AlN in the NaCl (B1) structure containing 4.17% ytterbium on the metal sites, 0 GPa, Al46Yb2N48 quasirandom supercell, single configuration / r²SCAN+rVV10 / volume/cation: 16.95 Å3
dimerized (100) surface of Si0.5Ge0.5 with (2×1) periodicity and one hydrogen atom adsorbed on each dimer atom, C atom (in C7H7O; bonded to 2 H, O and C) of reacted benzaldehyde (turned into C7H7O (with H from the slab, on Si)), surface coverage 0.82 nm⁻² / r²SCAN ΔSCF on r²SCAN+rVV10 geometries (remark: its lab check passed, but had no case like this; one random arrangement of the alloy; other products may be lower) / BE(C 1s) relative to E_vac of the surface prior to adsorption (single-line experimental calibration): 291.12 eV